1. intermetallic MgIr₃ [Imm2], -0.75% biaxial strain in the (001) plane: HSEsol cell volume per atom 13.8 Å³/atom
2. rubidium niobium fluoride Rb₂NbF₄ [I4/mmm]: DFT (r2SCAN) (remark: doubtful: the cell is unstable against strain in DFT) c11 100.0 GPa, c12 30.27 GPa, c13 26.20 GPa, c33 74.68 GPa, c44 -50.81 GPa
3. Cd₃HgS₂Se₂ [R3m], +1% biaxial strain in the (10-10) plane: Stillinger-Weber (force field) min. optical phonon freq. at Γ (imag. as negative) 45.97 cm^-1
4. intermetallic W₂Ru₃Al [P4/mmm]: optB88-vdW average DOS within approximately ±0.2 eV of the Fermi level 0.836 states/eV per atom
5. Y₂CN₂O₂ [P3̄m1], +4.5% shear strain between [11-20] and [1-100]: DFT-PBEsol E_strained − E_unstrained 4.174 meV per atom, shear stress σs 2.168 GPa
6. indium platinum silicide InPt₂Si₂ [C2/m]: PET-OMAD-S (machine-learned potential) compression modulus 144 GPa
7. Li₂Ga₂Se₃Te [C2]: PET-OMat-S (machine-learned potential) polycrystalline shear modulus in the Voigt-Reuss-Hill approximation 17.09 GPa, Hill-averaged Young's modulus 43.67 GPa, Poisson's ratio (Hill) 0.278, longitudinal acoustic velocity (polycrystalline average) 3.638 km/s, transverse elastic wave velocity in the polycrystal 2.018 km/s, Debye characteristic temperature from elastic data 227.0 K
8. calcium scandium tin oxide CaSc₂SnO₆ [R3]: DFT-PBEsol mh* (harmonic average over directions) 2.617 m_e, polycrystalline shear modulus in the Voigt-Reuss-Hill approximation 70.67 GPa, Hill-averaged Young's modulus 184.5 GPa, c11 278.2 GPa, c12 135.6 GPa